Calculated properties

Crystal; Symmetry; Case; Method; Remark; Electron affinity (EA) [eV]
(010)-oriented CdHg2Se3 surface; Cc, #9; 19.5 Å film; r²SCAN; -; 5.1
BeAg2SnS4; I-4; (100) surface, 8.4 Å film; HSE06; -; 3.4
GaAlS3; -; neutral sulfur vacancy defect (next to 2 Al and 1 Ga) in a sheet, 20-atom cell; HSE06; doubtful; 3.8
MnSn2O2Cl2; C2/m, #12; 2D sheet, 2 layers; SCAN+rVV10; not the ground state; 3.5
CaAg2SiSe4; I222; (100) surface, 14.1 Å film; r²SCAN+D3(BJ); -; 4.3
(11-20)-oriented K4BeP2 surface; R-3m, #166; 5.5 Å film; r²SCAN+D3(BJ)-ATM; -; 1.1
HfSnPtS6; P312; sheet, 1 layer; EV93; -; 4.4
(001)-oriented NaInSi2O6 surface; C2/c, #15; 5.1 Å film; HSE06; -; 4.0